{"formula": "Hf2Al3C4", "sg": "P63/mmc", "case": "on the lattice of Ti2Al3C4", "xc": "GGA-PBE", "mean distance to the nearest neighbour [Å]": 2.044, "mean distance from the Hf site to its 6 nearest neighbours [Å]": 2.323}